With DFT (r2SCAN), we obtain for an interfacial Al dangling bond backed by three N, with F added, in Si<sub>3</sub>N<sub>4</sub> on the polar faces of Al<sub>0.25</sub>Ga<sub>0.75</sub>N (0.7 Å into the Al0.25Ga0.75N from interface 1, the metal face, (0001), of Al0.25Ga0.75N against Si3N4) (remark: one site in one model; shallow levels aren't counted; a lower structure may be missing) a lowest-energy charge state over the entire Al<sub>0.25</sub>Ga<sub>0.75</sub>N bandgap of 0.00 e.